Calculated properties

DFT-r2SCAN run on Zr2NbCo2 in Immm finished: density of states within about 0.2 eV of the Fermi level = 0.848 states/eV per atom, shear modulus (Hill average) = 43.03 GPa, Young's modulus (Hill average) = 118.5 GPa, Poisson's ratio (Hill average) = 0.377, longitudinal speed of sound in a polycrystal = 5.297 km/s, transverse speed of sound in a polycrystal = 2.356 km/s
MS0 run on Mo₄AuGeC₂ in P-6m2, ε_[11-20] = -0.8%, uniaxial finished: density of states within about 0.2 eV of the Fermi level = 0.540 states/eV per atom
BEEF-vdW run on BiTeSe3 in P21/m, at 0.5 GPa finished: density of states within about 0.2 eV of the Fermi level = 0.410 states/eV per atom
DFT-r2SCAN run on Pu2O3 in P-3m1, +1.2% uniaxial strain along [11-20] (remark: doubtful) finished: density of states within about 0.2 eV of the Fermi level = 0.832 states/eV per atom, spin polarisation near the Fermi level = 100 %
optPBE-vdW run on Lu4CuIn3 in P4/mmm finished: density of states within about 0.2 eV of the Fermi level = 0.695 states/eV per atom
HISS+SOC run on V₃Ge in Cmcm finished: density of states within about 0.2 eV of the Fermi level = 0.439 states/eV per atom
DFT-HSE06 run on FeCo₂Ga₃ in P4/mmm (remark: doubtful: the cell isn't fully relaxed) finished: density of states within about 0.2 eV of the Fermi level = 0.311 states/eV per atom, spin polarisation near the Fermi level = -34.63 %, largest spin moment on one atom = 3.119 μB
MN15-L run on CrRh₃ in Pm-3m (remark: doubtful) finished: density of states within about 0.2 eV of the Fermi level = 1.038 states/eV per atom, mean Fermi velocity = 4.732 10⁵ m/s, spin polarisation near the Fermi level = 23.62 %, largest spin moment on one atom = 3.486 μB
N12 run on Ni₂AuSn₄ in R-3m finished: density of states within about 0.2 eV of the Fermi level = 0.381 states/eV per atom
WC run on Ti2TaC in P63/mmc finished: density of states within about 0.2 eV of the Fermi level = 0.949 states/eV per atom
r2SCAN+rVV10 run on Zr2FeGaC in P4/mmm (remark: not the ground state) finished: density of states within about 0.2 eV of the Fermi level = 0.388 states/eV per atom, spin polarisation near the Fermi level = 11.85 %, largest spin moment on one atom = 2.366 μB
PBEsol+SOC run on Co3As in Pm-3n finished: density of states within about 0.2 eV of the Fermi level = 1.542 states/eV per atom, largest spin moment on one atom = 1.356 μB, largest orbital moment on one atom, in size = 0.077 μB